Computed values

r²SCAN predicts that SrLaNi₂ (#38) has an unscreened plasma energy of the conduction electrons of 2.92 eV, a lowest bare plasma energy over all polarisations of 2.21 eV, a position of the lowest plasmon resonance of 8.33 eV, an α$_{s}$ (opaque sample) of 45 %, a luminous transmittance T$_{lum}$ for a 10 nm thin film of 26 % and a spectral extent of optical hyperbolicity of 0.00 eV.
r²SCAN gives MgFeRuP$_{2}$ (I$\bar{4}$m2, No. 119) a mean Bader charge on magnesium atoms of 1.65 e, a mean Bader charge on iron atoms of 0.15 e, a mean Bader charge on ruthenium atoms of -0.50 e and a mean Bader charge on phosphorus atoms of -0.65 e.
r²SCAN gives Y$_{4}$ScMg$_{3}$ (P4/mmm, No. 123) a plasma energy of 2.18 eV, an RMS Fermi velocity of 2.12 ×10⁵ m/s, a ρλ of 24.3 ×10⁻¹⁶ Ω m², a smallest intraband plasma frequency of 1.31 eV, a max. plasma freq. of 2.51 eV and a resistivity × MFP along the best axis of 18.7 ×10⁻¹⁶ Ω m².
r²SCAN predicts that LaGdZn$_{2}$Sb$_{2}$O$_{2}$ (P4mm, No. 99) has a formation energy relative to the convex hull of 6 meV atom⁻¹, a cohesive energy of 4.59 eV per atom, a mass density of 7.05 g/cm^3 and a formation enthalpy with spin-orbit coupling of -1.885 eV per atom.
r²SCAN predicts that Ba$_{2}$Sn$_{3}$Ge$_{2}$ (C2/m, No. 12) has a C$_{abs}$/V of a small sphere in water (400–700 nm) of 12 μm²/μm³ and a C$_{abs}$/V of a small sphere in water (700–1350 nm) of 5.3 μm²/μm³.
r²SCAN predicts that Ba$_{3}$GaSn$_{2}$O$_{9}$ (P$\bar{3}$m1, No. 164) has a formation energy of -2.3 eV per atom.
r²SCAN gives Sc$_{5}$RuIr$_{4}$ (P4/mmm, No. 123) a resistivity–mean free path product along the worst axis of 25.9 ×10⁻¹⁶ Ω m².
r²SCAN gives ScMgB$_{4}$ (P6/mmm, No. 191) an elastic constant C$_{11}$ of 493 GPa, an elastic constant C$_{12}$ of 42.5 GPa, an elastic constant C$_{13}$ of 35.0 GPa, an elastic constant C$_{33}$ of 346 GPa and an elastic constant C$_{44}$ of 84.9 GPa.
r²SCAN predicts that Mg2Pt2Al (Immm) has a 5d-projected local density of states at the Fermi level per eV per platinum atom of 0.15 and a 3p-projected local density of states at the Fermi level per eV per aluminum atom of 0.43.
r²SCAN predicts that ScFePd$_{4}$Ga$_{2}$ (P4/mmm, No. 123) has an electric field gradient V$_{zz}$ at Sc of 0.02 ×10²¹ V/m², an electric field gradient V$_{zz}$ at Pd of -3.50 ×10²¹ V/m², a Pd-site field-gradient asymmetry parameter of 0.49, an absolute value of eQV_zz/h at the palladium nucleus of 55.8 MHz and a highest nuclear quadrupole resonance frequency of palladium of 16.0 MHz.
r²SCAN gives Y$_{5}$Sn$_{3}$S (P6$_{3}$/mcm, No. 193) a lightness (L*) of 73, an a* of 0.00, a CIELAB b* of 2 and a C* of 2.
r2SCAN+rVV10 predicts that Cs$_{2}$Sc$_{2}$TiSe$_{6}$ (C2/m, No. 12) has an electron effective mass for density of states calculations of 2.7 m_0, a CB effective density of states at 300 K of 1.1e+20 per cm³, a CB1–CB2 separation of 0.10 eV, a hole effective mass of 0.49 m_0, a m$_{h}$* (DOS) of 1.5 m_0 and a valence band effective density of states N$_{v}$ at 300 K of 4.4e+19 per cm³.
r²SCAN gives Nb$_{6}$CP$_{2}$ (C2/m, No. 12) an imaginary part of the interband dielectric function at 3 eV of 19 and an imaginary part of the interband dielectric function at 5 eV of 12.
r2SCAN+rVV10 gives Sn3SeS2 (P-3m1) a mean Bader charge on tin atoms of 1.00 e, a mean Bader charge on selenium atoms of -0.92 e and a mean Bader charge on sulfur atoms of -1.05 e.
r²SCAN predicts that NbFeNiRu (Pmmm) has an absolute value of eQV_zz/h at the ruthenium nucleus of 68.0 MHz and a highest nuclear quadrupole resonance frequency of ruthenium of 20.3 MHz.
r2SCAN + spin-orbit coupling predicts that Nb$_{3}$SI$_{3}$Br$_{3}$Cl (P3m1, No. 156) has a r2SCAN band gap with spin-orbit coupling of 0.82 eV.
r²SCAN predicts that Ag$_{2}$ZnInS$_{4}$ (I$\bar{4}$, No. 82) has a formation energy of -0.5 eV per atom.
r²SCAN gives RuO(PO4) (C2/c) an elastic constant C$_{46}$ of -6.0 GPa.
r²SCAN gives Ra$_{2}$ZrTiO$_{6}$ (Fm$\bar{3}$m, No. 225) an average Bader volume of Ra of 23.6 Å3, an average Bader volume of Zr of 10.1 Å3, an average Bader volume of Ti of 7.1 Å3 and an average Bader volume of O of 13.0 Å3.
r²SCAN gives YbPdH$_{3}$ (Pm$\bar{3}$m, No. 221) a H 1s orbital occupancy per atom of 1.1 and a barycentre of the filled part of the H 1s band referenced to the Fermi energy of -6.68 eV.
r²SCAN predicts that YNiGa$_{2}$Al$_{2}$ (Cmcm, No. 63) has a C$_{abs}$/V of a small sphere in water (400–700 nm) of 12 μm²/μm³ and a C$_{abs}$/V of a small sphere in water (700–1350 nm) of 4.3 μm²/μm³.
r²SCAN gives Tb(SO$_{4}$)(OH) (P2$_{1}$/c, No. 14) an elastic constant C$_{44}$ of 42.1 GPa, an elastic constant C$_{55}$ of 36.3 GPa, an elastic constant C$_{66}$ of 50.5 GPa, an elastic constant C$_{15}$ of -3.6 GPa, an elastic constant C$_{25}$ of 3.8 GPa and an elastic constant C$_{35}$ of 2.0 GPa.
r²SCAN predicts that YMg$_{3}$Pd$_{4}$ (P4/mmm, No. 123) has a V/N of 17 Å³/atom.
r2SCAN+rVV10 predicts that Tl$_{3}$La$_{2}$HoSe$_{6}$ (C2/m, No. 12) has an electron m* at 8° relative to the a axis of 0.58 m_0, an electron mass parallel to the b-axis of 0.89 m_0 and an electron effective mass at 8° from the normal to the ab plane of 2.2 m_0.
r²SCAN predicts that Ag$_{2}$CuPtO$_{4}$ (P2/m, No. 10) has an electron mass parallel to the b-axis of 0.51 m_0, an electron effective mass along a direction 10° from [101] of 0.64 m_0 and an electron effective mass along a direction 9° from [10$\bar{1}$] of 1.8 m_0.
r²SCAN predicts that Hf$_{6}$MnSb$_{2}$ (P$\bar{6}$2m, No. 189) has a V/N of 21 Å³/atom.
r2SCAN+U gives CaCo$_{2}$(PO$_{4}$)$_{2}$ (P$\bar{1}$, No. 2) a formation energy of -2.4 eV per atom.
r2SCAN+U predicts that NaMnAm3Ti3O12 (P1) has a shortest Ti–O bond length of 1.84 Å, a shortest Mn–O bond length of 2.07 Å, a shortest Am–O bond length of 2.29 Å and a shortest Na–O bond length of 2.32 Å.
r²SCAN predicts that Pb$_{3}$PoO$_{4}$Br$_{2}$ (Amm2, No. 38) has a formation energy relative to the convex hull of 0.0 meV atom⁻¹, a cohesive energy of 3.71 eV per atom, a mass density of 8.29 g/cm^3 and a formation enthalpy with spin-orbit coupling of -1.102 eV per atom.
r²SCAN predicts that Bi$_{4}$(BO$_{3}$)$_{4}$(O$_{2}$) (P$\bar{1}$, No. 2) has a J$_{s}$ of 0.072 T.
r2SCAN+rVV10 predicts that ZnIn$_{2}$Se$_{2}$S$_{2}$ (P1, No. 1) has a Zn 3d orbital occupancy per atom of 10, a normalized first moment of the occupied Zn 3d projected density of states about the VBM of -6.23 eV, an In 5s orbital occupancy per atom of 1.0, a normalized first moment of the occupied In 5s projected density of states about the VBM of -6.09 eV, an In 5p orbital occupancy per atom of 1.6 and a Se 4p orbital occupancy per atom of 4.7.
r²SCAN gives BaNiN (P4/mmm, No. 123) a mean Bader charge on barium atoms of 1.30 e, a mean Bader charge on nickel atoms of 0.09 e and a mean Bader charge on nitrogen atoms of -1.38 e.